We ran DD-PBE0 on HSE06 geometries on a complex of Fe substituting for Ga and Zn substituting for Ga in GaN (charge 0, spin 2, about C1 symmetry, nucleus: Ga with 4 N at 1.94 to 1.99 Å, 3.19 Å from the atom with the most spin) (remark: the isotropic part lacks core polarization) and found that its gallium-69 contact hyperfine constant is 12.7 MHz and its ⁶⁹Ga anisotropic hyperfine parameter b (A∥ = a + 2b) is 0.49 MHz. When Mo substituting for Zn in ZnO (μ$_{tot}$(q = +4) = 0 μB, μ$_{tot}$(q = +3) = 1 μB) is calculated with r2SCAN + one-dimensional multiphonon theory with HSE06 coupling (remark: an unsure charge correction; one charge would lose its carrier to a band; from an extrapolated curve; other routes probably dominate; such values missed their lab check badly, and real capture can be far faster), the σ$_n$(T = 300 K) for direct multiphonon capture of an electron at a defect of charge +4 is 6.8e-18 cm². We ran HSE06 on a complex of Hf substituting for La and Hf substituting for La in A-La$_2$O$_3$ (charge -1, spin 1/2, about C1 symmetry, nucleus: Hf with 6 O at 2.10 to 2.17 Å, part of the defect, 3.79 Å from the atom with the most spin) (remark: this charge is never the stable one; the cell is far too small for this state; the isotropic part lacks core polarization) and found that its ¹⁷⁷Hf A-tensor eigenvalue of smallest magnitude is 14.4 MHz, its principal component of A(¹⁷⁷Hf) with the second-largest magnitude is 14.5 MHz and its ¹⁷⁷Hf A-tensor eigenvalue of largest magnitude is 15.3 MHz. We ran RPBE//rev-vdW-DF2 on the decomposition of surface-bound CH$_3$OH to surface-bound CH$_3$O and H on Ru(0001) with 5.9 coadsorbed C$_2$H$_5$ per nm² (slab cell with a surface area of 1.02 nm²) (remark: the reactant is unbound in this method, so this means little) and found that its activation energy from the adsorbed reactant is 1.43 eV. When the band of the Mo-O stretch of O bonded to Mo (one mode per cell) at the reacting site after the step MoO2Cl* → MoO2* + Cl* (earlier: MoO2Cl2 dissociates at its bond to Cl) on Rh(111) (clean) (1.0 nm² per periodic cell) is calculated with PBEsol (remark: not checked against measurements; the product may have lower forms), the I$_{IR}$ per cell (E ⊥ surface) is 76 km/mol. When the band of the C-H stretch of CH3 bonded to N (the higher in wavenumber of 2 such; one mode per cell) at the reacting site after the step SiMe2(NMe2)2 → SiMe2(NMe2)* + NMe2* on bare monoclinic HfO$_2$ (-111) slab (1.3 nm² per periodic cell) is calculated with rev-vdW-DF2 (remark: such values missed their lab check in r2SCAN+rVV10; the product may have lower forms), the harmonic vibrational wavenumber ν̃ is 3063 cm-1. We ran HSE06 on a complex of Fe substituting for Ga and Mg substituting for Ga in beta-Ga$_2$O$_3$ [C2/m, monoclinic] (lowest formation energy configuration for each q) (remark: the supercell may bias an open shell's anisotropy; not checked against measurements) and found that its strain derivative of the defect formation energy, dE_f/dε, for biaxial tension in the (001) plane, q = +1, E$_F$ at the VBM is 16 meV/% and its slope of defect formation energy vs. tensile strain, uniaxial stress along [100], charge +1, Fermi level at the valence band edge is 12 meV/%. We ran ωB97M-V//ωB97X-D3(BJ) on gaseous MnCp(CO)(OH2) (name: aqua(carbonyl)(cyclopentadienyl)manganese) (remark: a ground state's spin is unsure) and found that its electronic energy of the S = 1 state relative to the S = 2 state is 0.07 eV. When the reaction N-H* + NiCp2 → N-Ni(C5H5)* + CpH (first ligand exchange) on β-Si$_3$N$_4$(0001) surface with 6.0 NH$_2$/nm² and 6.0 NH/nm² (in-plane supercell area 1.50 nm²) is calculated with r2SCAN+rVV10 (remark: a second program differs on some of this step's energies), the product-state bond length of the newly formed Ni–N bond is 1.79 Å. We ran HSE06 on a complex of Zn substituting for Ga and an interstitial H atom in GaP (charge -1, spin 1/2, about Cs symmetry, nucleus: P with 4 Ga at 2.36 to 2.38 Å, 2.38 Å from the atom with the most spin) (remark: this charge is never the stable one; the isotropic part lacks core polarization) and found that its smallest-magnitude principal value of the ³¹P hyperfine tensor is 109 MHz, its intermediate-magnitude principal value of the ³¹P hyperfine tensor is 112 MHz and its ³¹P HFC A$_{zz}$ (principal value of largest magnitude) is 153 MHz. When an O atom (bonded to 2 Ga and 1 Zn; 3.24 Å from the defect) at an O vacancy (charge 0; the missing O was bonded to 2 Ga and 1 Zn; nearest metals Ga at 1.4 Å, Ga at 1.7 Å, Zn at 2.1 Å, Ga at 3.5 Å and Ga at 3.8 Å) in a-GaZnO (Ga:Zn = 2:1) is calculated with r2SCAN (remark: not checked against measurements; a learned potential made the glass; with the core hole its sign may differ), the initial-state O 1s core-level binding energy shift relative to the O average in the defect-free film is -0.75 eV and the initial-state O 1s core-level binding energy shift relative to the same atom in the defect-free structure is -0.15 eV. When Mn substituting for Hf in ordered Hf$_{0.5}$Zr$_{0.5}$O$_2$ [Pc, monoclinic] (polar orthorhombic phase, Hf and Zr in alternate (001) planes, charge +1, spin 2, about C1 symmetry, nucleus: Mn with 6 O at 1.87 to 1.99 Å, part of the defect and with the most spin) is calculated with PBEsol on HSE06 geometries (remark: a state with opposed spins is lower; the ground state is unsure), the net spin within the atom's Voronoi cell is 2.723 electrons. When the gas-phase abstraction TiCpCl3 + SiCl3 → TiCpCl2 + SiCl4 is calculated with ωB97M-V//ωB97X-D3(BJ) (remark: this method missed its lab check on activation energies), the enthalpy of activation at 298 K (doublet pathway, from separated reactants) is -16.8 kJ mol⁻¹. We ran r2SCAN+rVV10//rev-vdW-DF2 on MoF5 adsorbed on Mo(110) precovered with 10.7 Si per nm² (1.12 nm² cell) (remark: the same calculation in rev-vdW-DF2 missed its lab check on clean surfaces; a ligand has nearly left the adsorbed molecule) and found that its E$_{ads}$ (negative if bound) is -3.18 eV. We ran HSE06 on a Ga dangling bond (backed by three N) with Si in place of the Ga near the interface of SiO2 on GaN(1-100) (0.6 Å into the GaN from interface 1) (remark: one site in one model; this method missed its lab check) and found that its (+2/+1) charge transition level above the VBM of GaN is 1.55 eV and its (+1/0) charge transition level above the VBM of GaN is 2.77 eV. When an interstitial Pt atom in ordered Ga$_{0.125}$Al$_{0.875}$N [Cm, monoclinic] (atomically ordered alloy, growth limit most favourable to defect formation, platinum chemical potential of -1.36 eV measured from the element) is calculated with r2SCAN with HSE06 band edges (remark: a lower state may be missing; an unsure finite-size correction; not checked against measurements), the defect formation energy at the valence band maximum (q = +4) is 4.37 eV, the defect formation energy at the valence band maximum (q = +3) is 4.99 eV and the defect formation energy at the valence band maximum (q = +2) is 5.96 eV. We ran r2SCAN+rVV10 on a neutral Sn atom on Ga's site in H-covered GaN(000-1) surface (H-covered to 0.75 monolayer, 1.05 nm² periodic surface cell) (remark: the polar slab has an unscreened field) and found that its Bader charge of the Sn atom in the second atomic layer is 1.95 e, its Bader charge of the Sn atom in the fourth atomic layer is 2.00 e and its Sn Bader charge, sixth atomic layer is 1.99 e. When interstitially incorporated Ru in amorphous WO$_3$ (ensemble mean over amorphous models, lowest-energy site in each) is calculated with r2SCAN (remark: not checked against measurements; a learned potential made the glass; charge or spin leaves the guest in some cells), the transition level ε(2+/1+) measured from the VBM is 2.42 eV. We ran HSE06 on r2SCAN geometries on an O atom (bonded to 1 In, 1 Ga and 1 Zn at 1.81 to 2.17 Å) in amorphous In-Ga-Zn-O (In:Ga:Zn = 1:1:4) (pristine, quenched model 5) (remark: such values missed their lab check; a learned potential made the glass) and found that its C_Q (e²qQ/h) of ¹⁷O is 4.87 MHz. When an interstitial Co atom in cubic BAs (q = +1, spin state 2S = 2) is calculated with r2SCAN + T-matrix (remark: not checked against measurements; leaves out scattering by the defect's spin or reorientation), the lowest resonance frequency of phonon scattering from scattering phase shifts, sharp and broad resonances alike is 4.4 THz. When an O atom (bonded to 4 Zn; 3.15 Å from the defect) at interstitial H (charge +1; as a hydroxyl; nearest metals Zn at 2.3 Å, Zn at 2.4 Å, Zn at 2.5 Å, Zn at 2.5 Å and Zn at 2.8 Å) in a-InZnO (In:Zn = 1:5) is calculated with HSE06 on r2SCAN geometries (remark: such values missed their lab check; a learned potential made the glass; the sign means little, as η is near 1), the C_Q (e²qQ/h) of ¹⁷O is 2.93 MHz. We ran B3LYP-D4/C-PCM on the first transition state in the aqueous cleavage of the Sn-O bond of Sn(OH)3-OSn(OH)3 (a cluster model of SnO2) by H3PO4 (3 further explicit waters, etchant at 1 mol/L, a path on which the metal first binds the new group; at this point: Sn-O forms and H transfer) (remark: the vibrations don't confirm a saddle) and found that its imag. freq. (abs. value) is 30 cm-1 and its entering group–reaction centre–leaving group angle is 73 deg. We ran LAK on r2SCAN geometries on an O atom (bonded to 1 Ga and 2 Zn; 3.11 Å from the defect) at an O vacancy (charge +2; the missing O was bonded to 3 Ga; nearest metals Ga at 1.9 Å, Ga at 2.1 Å, Ga at 2.4 Å, Ga at 3.3 Å and Ga at 3.3 Å) in amorphous In-Ga-Zn-O (In:Ga:Zn = 1:3:2) (remark: such values missed their lab check; a learned potential made the glass; includes a lasting rearrangement of the glass) and found that its C_Q (e²qQ/h) of ¹⁷O is 4.10 MHz. We ran r2SCAN+rVV10 on GaS [P6$_3$/mmc, hexagonal] (β-GaS prototype, stretched along [0001] with all other strains free to relax) (remark: on a k-mesh that may miss the band edges) and found that its calculated band gap at 0% tensile strain is 1.87 eV, its calculated band gap at 1% tensile strain is 1.94 eV, its calculated band gap at 1.75% tensile strain is 2.00 eV, its calculated band gap at 2.5% tensile strain is 2.05 eV and its calculated band gap at 3.8% tensile strain is 2.13 eV.